Formula & Symmetry & Case & Functional & Remark & Result \\
\hline
tungsten diselenide & - & Se recoil, 2H polytype, bonded to 3 W, 150-atom cell at 0 K, at r2SCAN+rVV10's lattice, kicked along [-0.11 -0.89 1 -0.55], 104° from pointing at a bonded neighbour, on a line that passes 1.2 Å from the Se atom 4.9 Å ahead, one trajectory after a recoil of 11.9 eV & r2SCAN molecular dynamics & may be off, as a trajectory didn't conserve energy well & PKA kinetic energy at t = 694.47 fs 0.08 eV; PKA kinetic energy at t = 1039.47 fs 0.07 eV \\
GaP & F-43m & recoiling P atom, bonded to 4 Ga, 144-atom cell at 0 K, kicked along [1 0.08 0.09], 55° from pointing at a bonded neighbour, on a line that passes 1.4 Å from the Ga atom 4.3 Å ahead, one trajectory after a recoil of 15.7 eV & r2SCAN molecular dynamics & - & PKA kinetic energy at t = 435.12 fs 0.13 eV; PKA kinetic energy at t = 654.26 fs 0.44 eV \\